{"formula": "AlSc3N4", "sg": "R-3m", "case": "(11-20)-oriented surface, 6.2 Å thick layer", "xc": "SCAN", "E_vac − E_CBM [eV]": 2.3}
{"formula": "anhydrite (CaSO4)", "sg": "Cmcm", "case": "In substituting for Ca, 1 in 8", "xc": "r²SCAN", "a-axis lattice constant [angstrom]": 7.006, "cell parameter along the b axis [angstrom]": 6.245, "lattice constant c [angstrom]": 7.031, "mean dopant-site bond length (CN = 8) [angstrom]": 2.515, "change in average atomic volume [%]": 0.951}
{"formula": "ScSi2TaO8", "sg": "I-4m2", "case": "Al substituting for Si (site 1 of 2), 25% Al", "xc": "LDA", "remark": "doubtful: the moment doesn't fit the electron count, so bands are partly filled on this k-mesh", "total magnetic moment per cell [μB]": 0.833, "maximum local spin moment [μB]": 0.126}
{"formula": "GaAl3B2N6", "sg": "Cm", "case": "Pb substituting for Al (site 3 of 3), 1 in 9", "xc": "PBEsol", "a-axis lattice constant [angstrom]": 10.99, "cell parameter along the b axis [angstrom]": 2.959, "lattice constant c [angstrom]": 7.116, "mean dopant-site bond length (CN = 4) [angstrom]": 2.192, "change in average atomic volume [%]": 4.091}